Computed values

compound & symmetry & theory & result \\
\hline
HfTaV & No. 74 & DFT (PBEsol) & density of states within about 0.2 eV of the Fermi level 2.075 states/eV per atom; shear modulus (Hill average) 21.40 GPa; Young's modulus (Hill average) 61.47 GPa; Drude plasma energy (mean over directions) 3.913 eV; resistivity times mean free path, ρλ (mean over directions) 7.253 10⁻¹⁶ Ω m²; Poisson's ratio (Hill average) 0.436 \\
TaVW$_{2}$ & No. 10 & r2SCAN meta-GGA & density of states within about 0.2 eV of the Fermi level 0.861 states/eV per atom; mean Fermi velocity 4.733 10⁵ m/s; Drude plasma energy (mean over directions) 7.083 eV; resistivity times mean free path, ρλ (mean over directions) 6.584 10⁻¹⁶ Ω m² \\
ReAg8 & I4/mmm & optB86b-vdW+SOC & density of states within about 0.2 eV of the Fermi level 0.629 states/eV per atom; largest spin moment on one atom 1.150 μB; largest orbital moment on one atom, in size 0.284 μB \\
ordered In$_{2}$Sb$_{0.5}$As$_{0.5}$Bi & No. 82 & DFT (PBEsol) & density of states within about 0.2 eV of the Fermi level 0.040 states/eV per atom \\